CsCl-type CaPd, (110) surface, film 12.3 angstroms in thickness / r2SCAN-L (remark: doubtful: it includes the strain energy of another functional's geometry) / surface energy per unit area: 0.75 J/m^2
Ga₄BP₄Sb in R3m, #160, (112̄0) surface, film 3.8 angstroms in thickness / MACE-MPA-0 (machine-learned potential) / surface energy per unit area: 0.38 J/m^2